LDA predicts that Ir6MnTi [No. 187] has a density of states within about 0.2 eV of the Fermi level of 0.762 states/eV per atom, a spin polarisation near the Fermi level of 29.49 % and a largest spin moment on one atom of 1.314 μB.
PBEsol predicts that Ga3PdAgRhY3 [No. 174] ([11-20] axis strained uniaxially by +0.75%) has a density of states within about 0.2 eV of the Fermi level of 0.781 states/eV per atom, an energy relative to the unstrained cell of 0.312 meV/atom and a uniaxial stress, positive in tension of 0.538 GPa.
r2SCAN+SOC predicts that Fe2YLaCSi2 [No. 8] ([010] axis strained uniaxially by +1.2%) has a density of states within about 0.2 eV of the Fermi level of 0.423 states/eV per atom.
GAM gives Pd2B [Pnnm] (+0.75% biaxial strain in the (001) plane) a density of states within about 0.2 eV of the Fermi level of 0.279 states/eV per atom.